Computed values

We ran r2SCAN+rVV10 on rev-vdW-DF2 geometries on an ordered monolayer of C6H6O (R-OH → RO* + ½ H2, R = phenyl) on bare (111)-oriented rhodium surface (remark: not checked against measurements; a small difference, which magnifies errors; at one density or more, a ring has leant over, and binds through its carbons) and found that its differential reaction energy per molecule from 3.22 to 4.02 molecules/nm² (negative = favorable) is -3.2 eV and its differential reaction energy per molecule from 4.02 to 4.60 molecules/nm² (negative = favorable) is 4.1 eV.
When an ordered monolayer of the alcohol C10H5F17O (R-OH → RO* + H*, R = 1H,1H,2H,2H-perfluorodecyl, H* on a surface anion) on bare rutile SnO2(110) is calculated with optB88-vdW on rev-vdW-DF2 geometries (remark: not checked against measurements; sensitive to the slab's thickness; a small difference, which magnifies errors), the differential reaction energy per molecule from 1.86 to 2.33 molecules/nm² (negative = favorable) is -2.3 eV and the differential reaction energy per molecule from 2.33 to 3.11 molecules/nm² (negative = favorable) is -2.8 eV.
We ran rev-vdW-DF2 on an ordered monolayer of the sulfonic acid C10H5F17O3S (R-SO3H → RSO3* + ½ H2, R = 1H,1H,2H,2H-perfluorodecyl) on bare (111)-oriented aluminum surface (remark: not checked against measurements; a thicker slab binds a little more weakly; a small difference, which magnifies errors) and found that its differential reaction energy per molecule from 2.42 to 2.90 molecules/nm² (negative = favorable) is -3.0 eV and its differential reaction energy per molecule from 2.90 to 3.63 molecules/nm² (negative = favorable) is -3.4 eV.
When an ordered monolayer of the alcohol C12H26O (R-OH → RO* + H*, R = dodecyl, H* on a surface anion) on bare rutile TiO2(110) is calculated with r2SCAN+rVV10 on rev-vdW-DF2 geometries (remark: not checked against measurements; sensitive to the slab's thickness; a small difference, which magnifies errors; at one density or more, not every molecule is bonded to the surface; at one density or more, protons moved, so the layer isn't quite the equation's product), the differential reaction energy per molecule from 3.49 to 5.23 molecules/nm² (negative = favorable) is -1.3 eV.
We ran r2SCAN+rVV10 on rev-vdW-DF2 geometries on an ordered monolayer of the thiol C11H25NS (R-SH → RS* + ½ H2, R = 11-aminoundecyl) on bare RuAl(110) (remark: not checked against measurements; r2SCAN+rVV10's magnetism here may be an artefact; a small difference, which magnifies errors) and found that its differential reaction energy per molecule from 3.19 to 3.99 molecules/nm² (negative = favorable) is -3.7 eV and its differential reaction energy per molecule from 3.99 to 5.32 molecules/nm² (negative = favorable) is -2.4 eV.
We ran r2SCAN+rVV10 on rev-vdW-DF2 geometries on an ordered monolayer of the thiol C4H10S (R-SH → RS* + H*, R = butyl, H* on a surface anion) on bare tetragonal SrTiO3(001), SrO-ended (remark: not checked against measurements; a small difference, which magnifies errors; at one density or more, protons moved, so the layer isn't quite the equation's product) and found that its differential reaction energy per molecule from 3.30 to 4.95 molecules/nm² (negative = favorable) is -1.1 eV.
We ran optB88-vdW on rev-vdW-DF2 geometries on an ordered monolayer of the carboxylic acid C7H6O2 (R-COOH → RCOO* + H*, R = phenyl, H* on a surface anion) on bare β-Ga2O3(010) (remark: not checked against measurements; the uncoated surface has a lower, rebuilt form; a small difference, which magnifies errors) and found that its differential reaction energy per molecule from 1.46 to 2.91 molecules/nm² (negative = favorable) is -2.6 eV and its differential reaction energy per molecule from 2.91 to 4.37 molecules/nm² (negative = favorable) is -2.7 eV.
When an ordered monolayer of the thiol C12H10S (R-SH → RS* + H*, R = biphenyl-4-yl, H* on a surface anion) on bare wurtzite ZnO(10-10) is calculated with rev-vdW-DF2 (remark: not checked against measurements; a small difference, which magnifies errors), the differential reaction energy per molecule from 2.39 to 2.98 molecules/nm² (negative = favorable) is -2.9 eV and the differential reaction energy per molecule from 2.98 to 3.98 molecules/nm² (negative = favorable) is -2.2 eV.
We ran optB88-vdW on rev-vdW-DF2 geometries on an ordered monolayer of the phosphonic acid C7H9O3P (R-PO(OH)2 → RPO3H* + ½ H2, R = benzyl) on bare (110)-oriented tantalum surface (remark: not checked against measurements; a small difference, which magnifies errors) and found that its differential reaction energy per molecule from 3.72 to 4.35 molecules/nm² (negative = favorable) is -3.1 eV and its differential reaction energy per molecule from 4.35 to 5.21 molecules/nm² (negative = favorable) is -0.3 eV.
We ran optB88-vdW on rev-vdW-DF2 geometries on an ordered monolayer of the phosphonic acid C11H25O4P (R-PO(OH)2 → RPO3H* + H*, R = 11-hydroxyundecyl, H* on a surface anion) on clean AlN(10-10) surface (remark: not checked against measurements; a small difference, which magnifies errors; at one density or more, protons moved, so the layer isn't quite the equation's product) and found that its differential reaction energy per molecule from 2.59 to 3.24 molecules/nm² (negative = favorable) is -8.0 eV.
When an ordered monolayer of the alcohol C4H10O (R-OH → RO* + H*, R = butyl, H* on a surface anion) on clean RuO2(110) surface is calculated with BEEF-vdW on rev-vdW-DF2 geometries (remark: not checked against measurements; r2SCAN+rVV10's magnetism here may be an artefact; a small difference, which magnifies errors; at one density or more, without spin, though the layer may be magnetic), the differential reaction energy per molecule from 2.55 to 3.40 molecules/nm² (negative = favorable) is -0.9 eV.
We ran optB88-vdW on rev-vdW-DF2 geometries on an ordered monolayer of the thiol C6H6S (R-SH → RS* + ½ H2, R = phenyl) on bare (110)-oriented molybdenum surface (remark: not checked against measurements; a small difference, which magnifies errors; at one density or more, a ring has leant over, and binds through its carbons) and found that its differential reaction energy per molecule from 3.58 to 4.09 molecules/nm² (negative = favorable) is -2.0 eV.
When an ordered monolayer of the sulfonic acid C10H5F17O3S (R-SO3H → RSO3* + ½ H2, R = 1H,1H,2H,2H-perfluorodecyl) on bare (100)-oriented copper surface is calculated with rev-vdW-DF2 (remark: not checked against measurements; a small difference, which magnifies errors), the differential reaction energy per molecule from 2.25 to 2.63 molecules/nm² (negative = favorable) is -3.3 eV and the differential reaction energy per molecule from 2.63 to 3.16 molecules/nm² (negative = favorable) is -1.7 eV.
When an ordered monolayer of the amine C12H27N (R-NH2 → RNH2*, R = dodecyl) on uncovered (0001) surface of the hexagonal phase of La2O3 is calculated with BEEF-vdW on rev-vdW-DF2 geometries (remark: not checked against measurements; a small difference, which magnifies errors), the differential reaction energy per molecule from 2.99 to 3.74 molecules/nm² (negative = favorable) is -0.9 eV and the differential reaction energy per molecule from 3.74 to 4.99 molecules/nm² (negative = favorable) is 2.0 eV.
When an ordered monolayer of the alkyne C20H38 (R-C≡CH → RCC* + ½ H2, R = octadecyl) on bare (111)-oriented nickel surface is calculated with BEEF-vdW on rev-vdW-DF2 geometries (remark: not checked against measurements; a small difference, which magnifies errors), the differential reaction energy per molecule from 3.85 to 4.81 molecules/nm² (negative = favorable) is -1.2 eV and the differential reaction energy per molecule from 4.81 to 5.50 molecules/nm² (negative = favorable) is -2.0 eV.
When an ordered monolayer of the amine C4H11N (R-NH2 → RNH2*, R = butyl) on bare (111)-oriented iridium surface is calculated with optB88-vdW on rev-vdW-DF2 geometries (remark: not checked against measurements; a thicker slab probably binds a little more strongly; a small difference, which magnifies errors), the differential reaction energy per molecule from 3.93 to 4.49 molecules/nm² (negative = favorable) is -0.9 eV and the differential reaction energy per molecule from 4.49 to 5.24 molecules/nm² (negative = favorable) is -0.8 eV.
We ran optB88-vdW on rev-vdW-DF2 geometries on an ordered monolayer of the phosphonic acid C18H39O3P (R-PO(OH)2 → RPO3H* + ½ H2, R = octadecyl) on bare (111)-oriented platinum surface (remark: not checked against measurements; a small difference, which magnifies errors; at one density or more, includes a rearrangement of the surface) and found that its differential reaction energy per molecule from 4.28 to 5.00 molecules/nm² (negative = favorable) is -3.3 eV.
When an ordered monolayer of the alcohol C10H5F17O (R-OH → RO* + H*, R = 1H,1H,2H,2H-perfluorodecyl, H* on a surface anion) on bare m-ZrO2(001) surface is calculated with BEEF-vdW on rev-vdW-DF2 geometries (remark: not checked against measurements; the surface may rebuild to a lower form; a small difference, which magnifies errors; at one density or more, the reference surface relaxed to a lower form), the differential reaction energy per molecule from 1.86 to 2.48 molecules/nm² (negative = favorable) is -1.5 eV.
When an ordered monolayer of the phosphonic acid C2H7O3P (R-PO(OH)2 → RPO3H* + H*, R = ethyl, H* on a surface anion) on clean GaN(10-10) surface is calculated with rev-vdW-DF2 (remark: not checked against measurements; a small difference, which magnifies errors; at one density or more, protons moved, so the layer isn't quite the equation's product), the differential reaction energy per molecule from 2.43 to 3.04 molecules/nm² (negative = favorable) is -5.8 eV and the differential reaction energy per molecule from 3.04 to 4.06 molecules/nm² (negative = favorable) is -1.7 eV.